Na2LaYTeS3 in Pm by HSE (remark: doubtful: it includes the strain energy of another functional's geometry) -> energy of mixing from Na2LaYS4 and Na2LaYTe4 in the P2/m structure 41.83 meV/atom